Task: estimate the r2SCAN result for the 14 O atoms (those within 4 Å of the defect) at an O vacancy holding one H (charge +1; as H on metal; the missing O was bonded to 2 In, 1 Ga and 1 Zn; nearest metals Zn at 2.1 Å, Ga at 2.2 Å, In at 2.6 Å, In at 2.7 Å and Ga at 3.3 Å) in InGaZnO4 in a low-density amorphous state at 4.75 g/cm³ (remark: not checked against measurements; a learned potential made the glass; without the cell's charged background, about 0.2 eV higher per unit of positive charge).
Answer: mean initial-state O 1s binding-energy shift (relative to the same atoms without the defect) 0.24 eV